| Formula | Space group | Case | Method | Remark | on-site force constant of Cr along the softest direction [eV/Å²] | Middle eigenvalue of the on-site force-constant matrix of Cr [eV/Å²] | Largest eigenvalue of the on-site force-constant matrix of Cr [eV/Å²] |
|---|---|---|---|---|---|---|---|
| bixbyite In2O3 | Ia-3 | Cr on In's site, C2-symmetric In site, neutral, 3 unpaired electrons | DFT-PBEsol | sensitive to a small gap between the defect's levels | 12.9 | 16.1 | 17.7 |